First-principles data

When H_i in AuAl2 intermetallic (Fm-3m) (another low site, H next to 1 Au and 2 Al, 1.56 Å from the nearest ideal Al site) is calculated with r2SCAN, the d_min(H-Au) is 1.77 Å and the d_min(H-Al) is 1.78 Å.